DFT results

We ran r2SCAN meta-GGA on GeMgS₂Se₂Zn in C2 and found that its volume is 23.4 Å^3/atom.

When TiZnGa2 in P4/mmm is calculated with AM05, the volume is 14.6 Å^3/atom.

We ran vdW-DF2 on LuNaO₂ in R3m and found that its volume is 14.5 Å^3/atom.

We ran PET-OMat-S+D3(BJ) (machine-learned potential) on HgSe₂Te₃Zn₄ in R3m (uniaxial strain ∥ [11-20]: +2.4%) and found that its volume is 27.5 Å^3/atom.